Simulation summary

Q: What does evGW@r2SCAN give for Ga3AlAs2Sb2 (space group Pmm2) (on the lattice of Ga3AlP2Sb2)?
A: The calculated bandgap energy is 1.1 eV.